First-principles data

We ran r2SCAN on Si: the Si(001) surface with 1 Cl and 2 Ge added, structure 68d152 and found that its energy from the start is -1.53 eV.